DFT results

Q: What does r2SCAN give for Hf2Ta2CN3 in C2/m, no. 12 (non-spin-polarized)?
A: The crystal density is 14.21 g/cm³, the cohesive energy per atom is 7.70 eV atom⁻¹ and the total DOS at the Fermi energy is 0.25 per eV per atom.